r2SCAN+rVV10 predicts that melt-quenched amorphous As20Ge41Se8Te31 (remark: a learned potential made the glass) has a ρ of 5.204 g/cm3, a Young modulus of 31.3 GPa, a CN_avg of 3.02, an average bond length of 2.577 angstrom and a ΔE_form of 0.0498 eV/atom.

r2SCAN with HSE06's shift gives melt-quenched amorphous Ge23Sb25Se10Te42 (remark: a learned potential made the glass; this method failed a lab check: Tauc gap, between like materials) a calculated Tauc bandgap Eg of 0.559 eV.

DFT (r2SCAN) gives melt-quenched amorphous Ta0.75Zr0.19Nb0.06O2.405 (remark: a learned potential made the glass) a total dielectric constant (electronic + ionic) of 19.2.

r2SCAN with HSE06's shift predicts that melt-quenched amorphous Si0.25Te0.75 (remark: a learned potential made the glass) has a n at 1550 nm of 3.276.

DFT (r2SCAN) gives amorphous Ti/Sc-doped SiO2 (9 cation % Ti and 5 cation % Sc) (remark: a learned potential made the glass) a calculated gap with tail states of 3.68 eV.

DFT (r2SCAN) gives a-Co22Fe60Hf18 (remark: a learned potential made the glass) a ρ of 9.754 g/cm3, a CN_avg of 12.5, an average bond length of 2.669 angstrom and a ΔE_form of 0.0110 eV/atom.

DFT (r2SCAN) predicts that melt-quenched amorphous Sn0.52Hf0.2Ga0.14W0.14O2.07 (remark: a learned potential made the glass) has a total dielectric constant (electronic + ionic) of 14.0.

r2SCAN with HSE06's shift gives melt-quenched amorphous In14Se19Si29Te38 (remark: a learned potential made the glass) a n at 1550 nm of 2.852.

r2SCAN with HSE06's shift gives amorphous As14Se73Te13 (remark: a learned potential made the glass; this method failed a lab check: Tauc gap, between like materials) a calculated Tauc bandgap Eg of 1.19 eV.

r2SCAN with HSE06's shift predicts that amorphous Si73Al27 oxynitride with 72% N (remark: a learned potential made the glass) has a calculated Tauc bandgap Eg of 4.84 eV and a n at 633 nm of 1.931.

a learned potential predicts that amorphous Ge15Te85 has a ρ of 5.490 g/cm3, an atomic density (N) of 27.70 atoms/nm³ and a ⟨CN⟩ of 2.553.

r2SCAN with HSE06's shift gives melt-quenched amorphous Al0.72Sr0.17Si0.11OxNy (N/(N+O) = 0.45) (remark: a learned potential made the glass) a calculated Tauc bandgap Eg of 4.14 eV and a n at 633 nm of 1.859.